First-principles data

Q: What does r2SCAN+rVV10 give for Sc$_{4}$AsTe$_{4}$ (C2/m)?
A: The interband part of Im ε(ω) at a photon energy of 3 eV is 9.0 and the interband part of Im ε(ω) at a photon energy of 5 eV is 7.3.